Computed values

r²SCAN predicts that AuSb<sub>2</sub>As [R-3m, rhombohedral] has a mean Bader charge (Au) of -0.61 e, a mean Bader charge (Sb) of 0.50 e and a mean Bader charge (As) of -0.39 e.
r²SCAN predicts that CoFeSrSi<sub>2</sub> [I-4m2, tetragonal] has a mean Bader charge (Sr) of 1.37 e, a mean Bader charge (Fe) of -0.31 e, a mean Bader charge (Co) of -0.53 e and a mean Bader charge (Si) of -0.27 e.
r²SCAN gives Pa<sub>2</sub>BaN<sub>4</sub> [Fd-3m, cubic] a mean Bader charge (Ba) of 1.45 e, a mean Bader charge (Pa) of 2.53 e and a mean Bader charge (N) of -1.63 e.
r²SCAN predicts that CaIrCuSi2 [I-4m2] has a mean Bader charge (Ca) of 1.40 e, a mean Bader charge (Ir) of -1.85 e, a mean Bader charge (Cu) of -0.13 e and a mean Bader charge (Si) of 0.29 e.
r²SCAN predicts that Ca3Au [Pnma] has a mean Bader charge (Ca) of 1.08 e and a mean Bader charge (Au) of -3.24 e.
r²SCAN predicts that AlMg<sub>3</sub>Sr<sub>2</sub> [R-3m, rhombohedral] has a mean Bader charge (Sr) of 1.19 e, a mean Bader charge (Mg) of -0.02 e and a mean Bader charge (Al) of -2.31 e.
r²SCAN gives InZr<sub>6</sub>Mg [P4/mmm, tetragonal] a mean Bader charge (Mg) of 1.42 e, a mean Bader charge (Zr) of 0.01 e and a mean Bader charge (In) of -1.50 e.
r²SCAN gives Ga<sub>3</sub>Zn<sub>3</sub>Hf<sub>2</sub> [Pmmm, orthorhombic] a mean Bader charge (Hf) of 1.32 e, a mean Bader charge (Zn) of -0.33 e and a mean Bader charge (Ga) of -0.54 e.
r²SCAN gives Zn<sub>4</sub>CoY<sub>5</sub> [P4/mmm, tetragonal] a mean Bader charge (Y) of 1.47 e, a mean Bader charge (Co) of -1.59 e and a mean Bader charge (Zn) of -1.44 e.
r²SCAN predicts that Ga<sub>4</sub>Zn [P-42<sub>1</sub>c, tetragonal] has a mean Bader charge (Zn) of 0.02 e and a mean Bader charge (Ga) of -0.01 e.
r²SCAN+rVV10 gives CsAg2AuS2 [C2/m] a mean Bader charge (Cs) of 0.82 e, a mean Bader charge (Ag) of 0.27 e, a mean Bader charge (Au) of -0.05 e and a mean Bader charge (S) of -0.65 e.
r²SCAN+rVV10 gives Cr2RhTe6 [P-31m] a mean Bader charge (Cr) of 0.91 e, a mean Bader charge (Rh) of -0.16 e and a mean Bader charge (Te) of -0.28 e.
r²SCAN predicts that Cr<sub>3</sub>V<sub>4</sub> [Cm, monoclinic] has a mean Bader charge (V) of 0.28 e and a mean Bader charge (Cr) of -0.37 e.
r²SCAN predicts that Rh<sub>2</sub>La<sub>7</sub>Ge<sub>2</sub> [Imm2, orthorhombic] has a mean Bader charge (La) of 1.09 e, a mean Bader charge (Rh) of -1.91 e and a mean Bader charge (Ge) of -1.88 e.
r²SCAN predicts that PtO<sub>5</sub>P [C2/c, monoclinic] has a mean Bader charge (Pt) of 2.00 e, a mean Bader charge (P) of 3.87 e and a mean Bader charge (O) of -1.17 e.
r²SCAN+U predicts that VO2 [Cc] has a mean Bader charge (V) of 2.21 e and a mean Bader charge (O) of -1.11 e.
r²SCAN predicts that CuPd<sub>2</sub>Sb [Fm-3m, cubic] has a mean Bader charge (Pd) of -0.36 e, a mean Bader charge (Cu) of 0.25 e and a mean Bader charge (Sb) of 0.48 e.
r²SCAN predicts that Zn<sub>4</sub>Mn [C2/m, monoclinic] has a mean Bader charge (Mn) of 0.43 e and a mean Bader charge (Zn) of -0.11 e.
r²SCAN+U gives PuAuCd<sub>2</sub>O<sub>6</sub> [C2/m, monoclinic] a mean Bader charge (Cd) of 1.33 e, a mean Bader charge (Au) of 1.17 e, a mean Bader charge (Pu) of 2.56 e and a mean Bader charge (O) of -1.07 e.
r²SCAN predicts that HfGd<sub>2</sub>O<sub>5</sub> [Cmcm, orthorhombic] has a mean Bader charge (Gd) of 2.14 e, a mean Bader charge (Hf) of 2.70 e and a mean Bader charge (O) of -1.40 e.
r²SCAN gives NiUSb<sub>2</sub> [P4/nmm, tetragonal] a mean Bader charge (U) of 1.48 e, a mean Bader charge (Ni) of -0.38 e and a mean Bader charge (Sb) of -0.55 e.
r²SCAN+rVV10 gives Ag<sub>4</sub>Ba<sub>2</sub>GeSb<sub>3</sub> [P-4m2, tetragonal] a mean Bader charge (Ba) of 1.31 e, a mean Bader charge (Ag) of -0.25 e, a mean Bader charge (Ge) of -0.19 e and a mean Bader charge (Sb) of -0.48 e.
r²SCAN predicts that Ag<sub>5</sub>OF<sub>5</sub> [C2/m, monoclinic] has a mean Bader charge (Ag) of 0.91 e, a mean Bader charge (O) of -0.90 e and a mean Bader charge (F) of -0.73 e.
r²SCAN+rVV10 predicts that TlNa<sub>3</sub>Cs<sub>2</sub>I<sub>6</sub> [C2/m, monoclinic] has a mean Bader charge (Cs) of 0.79 e, a mean Bader charge (Na) of 0.87 e, a mean Bader charge (Tl) of 0.60 e and a mean Bader charge (I) of -0.80 e.
r²SCAN gives TaScC<sub>2</sub> [R-3m, rhombohedral] a mean Bader charge (Sc) of 1.73 e, a mean Bader charge (Ta) of 2.11 e and a mean Bader charge (C) of -1.92 e.
r²SCAN predicts that MgBaHF<sub>3</sub> [Cmcm, orthorhombic] has a mean Bader charge (Ba) of 1.71 e, a mean Bader charge (Mg) of 1.75 e, a mean Bader charge (H) of -0.79 e and a mean Bader charge (F) of -0.89 e.
r²SCAN+U gives InPuSn2Br8 [P-1] a mean Bader charge (In) of 0.77 e, a mean Bader charge (Pu) of 1.95 e, a mean Bader charge (Sn) of 1.21 e and a mean Bader charge (Br) of -0.64 e.
r²SCAN+U gives Tl2Ra2Ca2Cu3O10 [Imm2] a mean Bader charge (Tl) of 1.41 e, a mean Bader charge (Ra) of 1.60 e, a mean Bader charge (Ca) of 1.58 e, a mean Bader charge (Cu) of 1.03 e and a mean Bader charge (O) of -1.23 e.
r²SCAN predicts that ordered Sr<sub>0.25</sub>Ca<sub>0.75</sub>Si [Pmm2, orthorhombic] has a mean Bader charge (Sr) of 1.27 e, a mean Bader charge (Ca) of 1.34 e and a mean Bader charge (Si) of -1.32 e.
r²SCAN predicts that Zn<sub>2</sub>AuZr [Cmcm, orthorhombic] has a mean Bader charge (Zr) of 1.62 e, a mean Bader charge (Au) of -1.45 e and a mean Bader charge (Zn) of -0.08 e.
r²SCAN predicts that Y3Co2Si3 [Cmcm] has a mean Bader charge (Y) of 1.60 e, a mean Bader charge (Co) of -0.70 e and a mean Bader charge (Si) of -1.14 e.
r²SCAN+rVV10 predicts that C<sub>4</sub>N<sub>5</sub>S<sub>3</sub>Cl<sub>3</sub> [P2<sub>1</sub>/m, monoclinic] has a mean Bader charge (C) of 0.99 e, a mean Bader charge (N) of -1.33 e, a mean Bader charge (S) of 1.12 e and a mean Bader charge (Cl) of -0.22 e.